{"formula": "orthorhombic NiIr5Zn6", "sg": "Cmmm", "xc": "r²SCAN", "width of the hyperbolic region [eV]": 0.00, "avg. Im ε_inter for λ from 800 to 2500 nm": 22}
{"formula": "tetragonal LaPt2Ga2", "sg": "P4/nmm", "xc": "r²SCAN", "width of the hyperbolic region [eV]": 0.00, "avg. Im ε_inter for λ from 800 to 2500 nm": 38}
{"formula": "monoclinic Ti6C2O2N", "sg": "C2/m", "xc": "r²SCAN", "width of the hyperbolic region [eV]": 0.00, "avg. Im ε_inter for λ from 800 to 2500 nm": 43}
{"formula": "orthorhombic Y2ScRh3", "sg": "Cmmm", "xc": "r²SCAN", "width of the hyperbolic region [eV]": 0.00, "avg. Im ε_inter for λ from 800 to 2500 nm": 34}